crystal; symmetry; system; theory; remark; result
CaZnCu4; Cmmm; -; r2SCAN; -; density of electronic states g(E) within roughly 0.4 eV on either side of the Fermi level 0.393 states/eV per atom
HfPt₂Se₃Te₃; No. 156; -; optB88-vdW; doubtful: the average over energy may be far from the value at the Fermi level itself, and can even change the other way; density of electronic states g(E) within roughly 0.4 eV on either side of the Fermi level 0.248 states/eV per atom
N₂NbZr; No. 187; Nᵢ× center, 36-atom cell; PBEsol; -; density of electronic states g(E) within roughly 0.4 eV on either side of the Fermi level 0.347 states/eV per atom
IrSi₂Ti; No. 11; Ti(Si)× center (6-fold site), 32-atom cell; PBEsol; -; density of electronic states g(E) within roughly 0.4 eV on either side of the Fermi level 0.552 states/eV per atom
CHfNZr; No. 160; Ti(Zr) center, 1 in 7; PBEsol; -; density of electronic states g(E) within roughly 0.4 eV on either side of the Fermi level 0.248 states/eV per atom
pyrite-type CuSe₂; -; S(Se) center, 12.5% S; SCAN; -; density of electronic states g(E) within roughly 0.4 eV on either side of the Fermi level 0.558 states/eV per atom
NW; No. 186; (101̄0) surface plane, 10.0 Å film; PBEsol; -; density of electronic states g(E) within roughly 0.4 eV on either side of the Fermi level 0.597 states/eV per atom
ThCr2Si2-type Co₂LaP₂; No. 139; V(La)× center, 25-atom cell; PBEsol; -; "density of electronic states g(E) within roughly 0.4 eV on either side of the Fermi level 0.782 states/eV per atom; spin polarization near the Fermi level 12.70 %; net spin magnetisation per cell 3.311 Bohr magnetons; maximum atom-resolved spin moment 0.323 Bohr magnetons"
Au4N3Br2Cl; C2; -; PBE; -; density of electronic states g(E) within roughly 0.4 eV on either side of the Fermi level 0.384 states/eV per atom
Cd₃O₄Zn; No. 221; -; PBEsol; -; density of electronic states g(E) within roughly 0.4 eV on either side of the Fermi level 0.047 states/eV per atom
Al; -; Ga(Al) center, 1 in 27; PBE+D4; -; density of electronic states g(E) within roughly 0.4 eV on either side of the Fermi level 0.414 states/eV per atom
Cu4SbAs; P4mm; neutral Sb vacancy, 24-atom cell; AM05; -; density of electronic states g(E) within roughly 0.4 eV on either side of the Fermi level 0.341 states/eV per atom
C₄Nb₅TiW₂; No. 6; -; PBE; -; density of electronic states g(E) within roughly 0.4 eV on either side of the Fermi level 0.429 states/eV per atom
CGe₇Si₈; No. 38; -; GFN1-xTB (tight binding); -; density of electronic states g(E) within roughly 0.4 eV on either side of the Fermi level 0.085 states/eV per atom
AuGeSc; No. 186; Pt(Au) center, 1 in 12; PBE; -; density of electronic states g(E) within roughly 0.4 eV on either side of the Fermi level 0.201 states/eV per atom
rock-salt LaTe; Fm-3m; Y substituting for La, 1 in 16; PBEsol; -; density of electronic states g(E) within roughly 0.4 eV on either side of the Fermi level 0.711 states/eV per atom
Li3Ti8O16; P-4m2; -; PBEsol; -; density of electronic states g(E) within roughly 0.4 eV on either side of the Fermi level 0.287 states/eV per atom
NbS₇SeW₃; No. 156; Sb(S) center (site 5 of 7), 4.76% Sb; GFN1-xTB (tight binding); -; density of electronic states g(E) within roughly 0.4 eV on either side of the Fermi level 0.394 states/eV per atom
Al₅Nb₃; No. 47; Hg(Al) center (site 1 of 4), 1 in 20; PBE; -; density of electronic states g(E) within roughly 0.4 eV on either side of the Fermi level 0.501 states/eV per atom
CaCu5-type YCu5; P6/mmm; neutral Y vacancy, 36-atom cell; LDA; -; density of electronic states g(E) within roughly 0.4 eV on either side of the Fermi level 0.484 states/eV per atom
AlCTi₃; No. 221; -; r2SCAN; -; density of electronic states g(E) within roughly 0.4 eV on either side of the Fermi level 0.600 states/eV per atom
InTl₅Y₂; No. 139; V(Tl)× center (next to 2 In, 6 Tl and 4 Y), 32-atom cell; PBEsol; -; density of electronic states g(E) within roughly 0.4 eV on either side of the Fermi level 0.542 states/eV per atom
Pt₄STe₇; No. 143; Se(Te) center (site 2 of 3), 1 in 21; rVV10; -; density of electronic states g(E) within roughly 0.4 eV on either side of the Fermi level 0.407 states/eV per atom
AlAuGa; No. 119; Ag(Au) center, under +4.5% of biaxial strain in the (001) plane, 12.5% Ag; PBE; -; density of electronic states g(E) within roughly 0.4 eV on either side of the Fermi level 0.301 states/eV per atom